First-principles data

crystal  symmetry  expt.  method  result
CoFe5GeP2  Pm, no. 6  -  r²SCAN  volume per atom 11.7 Å³ per atom
BiAg2GeO5  P21/c, no. 14  -  r2SCAN+rVV10  crystal density 7.42 g/cc; energy above the convex hull of competing phases 100 meV per atom; cohesive energy (E_coh) 4.02 eV/atom; DOS at the Fermi level 0.08 per eV per atom
NdFeO3  R-3c  -  r2SCAN+U  max. AM spin splitting 0.10 eV; mean altermagnetic spin-splitting energy ⟨ΔE⟩ 0.019 eV; stabilization energy of the best altermagnetic state over the best non-altermagnetic state 74.1 meV per magnetic atom
copper zirconium oxide Cu2ZrO3  Cm, no. 8  -  r²SCAN  formation energy from the elements -2.01 eV/atom
MnP  P63/mmc  MnP (Pnma): density 5.776 g/cm³ (X-ray)  r²SCAN  crystal density 4.88 g/cc; energy above the convex hull of competing phases 60 meV per atom; cohesive energy (E_coh) 3.80 eV/atom; DOS at the Fermi level 0.38 per eV per atom
InCuSiSe4  I-4, no. 82  -  HSE  calculated E_gap 2.15 eV
ZnMnSe2  I-42d  -  r²SCAN  largest site-resolved magnetic moment 4.25 Bohr magnetons; net magnetization 0.00 T; energy of the lowest non-ferromagnetic order relative to the ferromagnetic state -81 meV per magnetic atom
Sn3Zn11Ge4Sb2Te10  I-4m2, no. 119  -  r2SCAN+rVV10  volume per atom 28.2 Å³ per atom